Task: estimate the LDA result for β-GaS (P63/mmc) (+3% uniaxial strain along [11-20]).
Answer: strain energy per atom 5.768 meV/atom and uniaxial stress (tension positive) 2.971 GPa

Q: What does r2SCAN give for Ca3AlO (Pm-3m) (-0.5% uniaxial strain along [110]) (remark: doubtful: the k-mesh, or the interpolation on it, may be too coarse)?
A: The strain energy per atom is 0.168 meV/atom and the uniaxial stress (tension positive) is -0.477 GPa.

Q: What does rSCAN give for zinc-blende mercury telluride (+3% [111] uniaxial strain, lateral dimensions fixed)?
A: The strain energy per atom is 6.351 meV/atom and the uniaxial stress (tension positive) is 1.901 GPa.

Task: estimate the PET-OMAD-S (machine-learned potential) result for MgV2S6 (C2/m) (+1.5% biaxial strain in the (001) plane).
Answer: strain energy per atom 2.283 meV/atom and mean in-plane normal stress in the tension-positive convention 1.040 GPa

Q: What does LDA give for RbInO₂ (rubidium indium oxide) (R3̄m, no. 166) (+3% [0001] uniaxial strain, lateral dimensions fixed)?
A: The strain energy per atom is 7.763 meV/atom and the uniaxial stress (tension positive) is 5.415 GPa.

Task: estimate the r2SCAN result for Sr₂CaSnTe₂Se₂ (P2/m, no. 10) (strained +2.4% in shear between [001] and [010]).
Answer: strain energy per atom 1.502 meV/atom and shearing stress 0.620 GPa

Q: What does CHGNet 0.3.0 (machine-learned potential) give for ordered Sc₀.₅Al₀.₅N (R3m, no. 160) (ε_biax = -3% in the (112̄0) plane)?
A: The strain energy per atom is 14.81 meV/atom and the mean in-plane normal stress in the tension-positive convention is -5.882 GPa.

Q: What does r2SCAN give for c-hafnium(IV) nitride ([110] axis strained uniaxially by -1.5%)?
A: The strain energy per atom is 2.444 meV/atom and the uniaxial stress (tension positive) is -5.050 GPa.

Q: What does PBEsol give for Cd₅ZnSSe₅ (R3, no. 146) (ε_biax = -1% in the (0001) plane)?
A: The strain energy per atom is 1.537 meV/atom and the mean in-plane normal stress in the tension-positive convention is -0.936 GPa.

Task: estimate the PBEsol result for ordered Ga₀.₂₅Al₀.₇₅As (P4̄3m, no. 215) (ε_biax = -1.5% in the (001) plane).
Answer: strain energy per atom 3.638 meV/atom and mean in-plane normal stress in the tension-positive convention -1.711 GPa

Task: estimate the r2SCAN result for PbSiO3 (Pm-3m) (-1.5% biaxial strain in the (001) plane).
Answer: strain energy per atom 4.078 meV/atom and mean in-plane normal stress in the tension-positive convention -4.374 GPa

Q: What does PBEsol give for Cs₂KRbAu₄Se₄ (Imm2, no. 44) ([100] axis strained uniaxially by +1%)?
A: The strain energy per atom is 0.362 meV/atom and the uniaxial stress (tension positive) is 0.343 GPa.

Task: estimate the MACE-MPA-0 (machine-learned potential) result for Rb₂Li₂ThO₄ (rubidium lithium thorium oxide) (C2/m, no. 12) (biaxially strained by +2.25% in the (010) plane, cell otherwise fixed).
Answer: strain energy per atom 5.918 meV/atom and mean in-plane normal stress in the tension-positive convention 2.332 GPa

Task: estimate the r2SCAN result for CsRbCd₂P₂ (cesium rubidium cadmium phosphide) (P4mm, no. 99) (biaxially strained by +1.6% in the (001) plane, cell otherwise fixed).
Answer: strain energy per atom 3.284 meV/atom and mean in-plane normal stress in the tension-positive convention 1.096 GPa

Task: estimate the PBEsol result for anatase-type zirconia (I4₁/amd, no. 141) (ε_biax = +1.2% in the (110) plane).
Answer: strain energy per atom 1.988 meV/atom and mean in-plane normal stress in the tension-positive convention 2.010 GPa

Q: What does PBEsol give for Sc₃In₃Al₂N₈ (scandium indium aluminum nitride) (P2/m, no. 10) ([010] axis strained uniaxially by -1%)?
A: The strain energy per atom is 1.154 meV/atom and the uniaxial stress (tension positive) is -3.402 GPa.